K1 N1 Sn1 in P63mc by vdW-DF-cx -> magnetic moment per atom 0.00 μB/atom
Ta11W3Pt2S2 in P4mm by r2SCAN+rVV10 -> magnetic moment per atom 0.00 μB/atom
As2 Ba2 Cs4 Te1 in I4/mmm by DFT (PBE) -> magnetic moment per atom 0.00 μB/atom
Mn1 Pd3 in Fm-3m by DFT (r2SCAN) -> magnetic moment per atom 0.00 μB/atom
Ir2 Sb2 Sr1 in I4/mmm by DFT (r2SCAN) -> magnetic moment per atom 0.00 μB/atom
cobalt hydroxide fluoride in Pmn21 by r2SCAN+rVV10 -> magnetic moment per atom 0.00 μB/atom
Rb3I2Br in Immm by r2SCAN+rVV10 -> magnetic moment per atom 0.00 μB/atom
Er11Au3 in P21/m by DFT (r2SCAN) (remark: 4f moments left out; the magnetic order is undecided) -> magnetic moment per atom 0.09 μB/atom
Cs4 S13 Tc6 in C2/c by r2SCAN+rVV10 -> magnetic moment per atom 0.00 μB/atom
Fe1 Rh1 Se4 in P21/c by DFT (r2SCAN) -> magnetic moment per atom 0.00 μB/atom
Cs2Li2HfTe4 in C222 by r2SCAN+rVV10 -> magnetic moment per atom 0.00 μB/atom
NaRuGe4 in I4/mcm by DFT (r2SCAN) -> magnetic moment per atom 0.00 μB/atom
Bi1 Ni3 S2 Sb1 in R-3m by DFT (r2SCAN) -> magnetic moment per atom 0.00 μB/atom
F6 In2 Na1 Sc1 in Fm-3m by DFT (PBE) -> magnetic moment per atom 0.00 μB/atom
Cu3 Lu1 Se3 in R-3 by DFT (r2SCAN) -> magnetic moment per atom 0.00 μB/atom
F4 Li1 Mo1 in C2/m by DFT (r2SCAN) -> magnetic moment per atom 0.00 μB/atom
antimony phosphate in P21/m by hybrid DFT (HSE06) -> magnetic moment per atom 0.00 μB/atom
KYSiSe4 in P21 by r2SCAN+rVV10 -> magnetic moment per atom 0.00 μB/atom
Br6 Tc1 W1 in P-31m by r2SCAN+U+rVV10 -> magnetic moment per atom 0.00 μB/atom
RaSr2SeBr4 in I4/mcm by r2SCAN+rVV10 -> magnetic moment per atom 0.00 μB/atom
Cl2 In1 Tl1 in P21/m by r2SCAN+rVV10 -> magnetic moment per atom 0.00 μB/atom
Nd1 Sb4 Sn5 in R-3m by DFT (PBEsol) (remark: 4f moments left out) -> magnetic moment per atom 0.00 μB/atom
H1 Li1 Pd1 in P4/mmm by DFT (PBE) -> magnetic moment per atom 0.00 μB/atom
Ag1 K2 P1 in Cmcm by DFT (r2SCAN) -> magnetic moment per atom 0.00 μB/atom
Dy2 Pb1 Pd2 in P4/mbm by DFT (PBE) (remark: 4f moments left out) -> magnetic moment per atom 0.00 μB/atom
Ga2 S11 Sn5 in P-3m1 by DFT (r2SCAN) -> magnetic moment per atom 0.00 μB/atom
C1 Gd1 P1 Ru2 in Cmcm by DFT (r2SCAN) -> magnetic moment per atom 0.00 μB/atom
I2 La2 Ru1 in P-3m1 by r2SCAN+rVV10 -> magnetic moment per atom 0.00 μB/atom
Os1 Zr3 in I-42m by DFT (r2SCAN) -> magnetic moment per atom 0.00 μB/atom
Co1 Cs1 F4 in P4/mmm by r2SCAN+U -> magnetic moment per atom 0.00 μB/atom
Cd1 H2 Rh2 Sm2 in P4/mbm by DFT (r2SCAN) (remark: 4f moments left out) -> magnetic moment per atom 0.00 μB/atom
Re1 Ti1 in Pm-3m by DFT (r2SCAN) -> magnetic moment per atom 0.00 μB/atom